{"formula": "GeSe2", "sg": "I41/amd", "xc": "AM05", "density of states within about 0.2 eV of the Fermi level [states/eV per atom]": 0.301}
{"formula": "Ba2Au4ZnGaIn2", "sg": "C222", "case": "+1% (001) biaxial strain", "xc": "BEEF-vdW", "density of states within about 0.2 eV of the Fermi level [states/eV per atom]": 0.574, "energy relative to the unstrained cell [meV/atom]": 0.556, "mean in-plane stress, positive in tension [GPa]": 0.394}